crystal & symmetry & functional & result \\
\hline
ZnNi$_2$Ta & #225 & r2SCAN meta-GGA & wavelength (dip in reflectance) 740 nm; reflectance (dip in reflectance) 37 % \\
AcCu$_3$Rb$_2$F$_{12}$ & #166 & r2SCAN meta-GGA & magnetisation 0.17 T; spin polarisation at Fermi level -100 % \\
Al$_5$Pd$_2$Y & #71 & r2SCAN meta-GGA & resistivity times mean free path along worst axis 17.9 ×10⁻¹⁶ Ω m² \\
Cu12Sb3AsS16 & Amm2 & r2SCAN meta-GGA & mean Bader charge (Cu) 0.56 e; mean Bader charge (Sb) 1.45 e; mean Bader charge (As) 0.97 e; mean Bader charge (S) -0.75 e \\
Co$_2$MnHf$_8$ & #12 & r2SCAN meta-GGA & theoretical band gap with spin-orbit coupling 0.00 eV \\
CaAlTeO6 & P-31c & r2SCAN meta-GGA & shear modulus 49.7 GPa; Young's modulus 130 GPa; Poisson ratio 0.31; density 4.36 g/cm³; hydrostatic bulk modulus 101 GPa; universal anisotropy index 0.73 \\
GaSr$_4$P & #65 & r2SCAN meta-GGA & magnetic moment 0.06 μB/atom \\
Ni$_2$MgSc & #123 & r2SCAN meta-GGA & unscreened plasma energy of free electrons 5.79 eV; least unscreened plasma energy over polarisations 5.64 eV; lowest plasmon 13.38 eV; plasmonic quality −ε1/ε2 at 633 nm 0.45; sunlight absorbed by an opaque piece 38 %; daylight through a 10 nm film 42 % \\
Bi$_2$PtNi & #164 & r2SCAN meta-GGA & shear modulus 36.1 GPa; Young's modulus 97.6 GPa; Poisson ratio 0.35; density 13.2 g/cm³; hydrostatic bulk modulus 108 GPa; universal anisotropy index 0.42 \\
In$_3$CuCa$_3$Si$_2$ & #189 & r2SCAN meta-GGA & states at the Fermi level per eV per atom of its element (Ca 3d) 0.13; states at the Fermi level per eV per atom of its element (Cu 3d) 0.073; states at the Fermi level per eV per atom of its element (In 5s) 0.079; states at the Fermi level per eV per atom of its element (In 5p) 0.16; states at the Fermi level per eV per atom of its element (Si 3p) 0.18 \\
CaRh2PdGa4 & R-3m & r2SCAN meta-GGA & nearest neighbours (Rh–Ga) 2.54 Å; nearest neighbours (Pd–Ga) 2.61 Å; nearest neighbours (Ca–Ga) 3.06 Å \\
SnIn$_3$ & #71 & r2SCAN meta-GGA & states at Fermi level with spin-orbit coupling 0.45 per eV per atom \\
Pt$_2$BaP$_2$ & #129 & HSE06 hybrid DFT & theoretical band gap 0.00 eV \\
C$_{10}$H$_{21}$NO$_7$Zn & #2 & r2SCAN+rVV10 & nearest neighbours (H–O) 0.99 Å; nearest neighbours (H–C) 1.09 Å; nearest neighbours (C–O) 1.25 Å; nearest neighbours (N–C) 1.47 Å; nearest neighbours (Zn–O) 1.96 Å \\
Na$_2$RbB$_6$O$_{10}$Cl & #19 & r2SCAN shifted to the HSE06 gap & refractive index at 589 nm (along a) 1.54; refractive index at 589 nm (along b) 1.56; refractive index at 589 nm (along c) 1.54 \\
LaCu2GeP & P4/nmm & r2SCAN meta-GGA & colour CIELAB (L*) 75; colour CIELAB (a*) -3; colour CIELAB (b*) -2; colour CIELAB (C*) 3 \\